Simulation summary

Crystal; System; Method; Remark; Reorganisation energy λ for q = +2, starting at the q = +1 equilibrium geometry [eV]; Huang–Rhys factor for lattice relaxation after the charge-state change +1 → +2, evaluated in charge state +2; Effective vibrational energy ħΩ of the charge +2 state along the +2/+1 configuration coordinate [meV]; Reorganisation energy λ for q = +1, starting at the q = +2 equilibrium geometry [eV]; Huang–Rhys factor for lattice relaxation after the charge-state change +2 → +1, evaluated in charge state +1; Effective vibrational energy ħΩ of the charge +1 state along the +2/+1 configuration coordinate [meV]
wurtzite GaN; rhodium replacing gallium, overall spin moment 0 μB when the defect charge is +2, 1 μB when it is +1; HSE06; such values missed their lab check; 0.59; 13; 40; 0.64; 13; 42